Computed values

## PtSe2 (space group Fd-3m)
HSE12 results
computed band gap: 1.50 eV
observed: PtSe2 (1T, P-3m1): band gap 0.62 eV (film, bilayer, scanning tunneling spectroscopy)

## InGaBP3 (space group P63mc), -3% biaxial strain in the (0001) plane, other dimensions held
r2SCAN results
remark: without LO-TO splitting
highest zone-center phonon frequency: 720 cm⁻¹

## LaNi₂Al₃ (space group No. 191)
HSE06 results
bulk modulus: 109 GPa

## RbK₂LaI₆ (space group No. 146)
MACE-MPA-0 (machine-learned potential) results
volume: 53.1 Å³ per atom

## CuAgGaAlO₄ (space group No. 82)
HSE06 results
formation energy: -1.61 eV per atom

## Al₆N₅P (space group No. 157), ε_biax = -1.2% in the (0001) plane
PBEsol results
energy relative to the unstrained cell: 4.191 meV/atom
mean in-plane stress, positive in tension: -4.771 GPa

## Hf2ZrGa3Al6 (space group Fmmm), at 6 GPa
HSE06 results
density of states within about 0.4 eV of the Fermi level: 0.239 states/eV per atom

## V₃Au₂ (space group No. 139)
r2SCAN results
volume: 14.9 Å³ per atom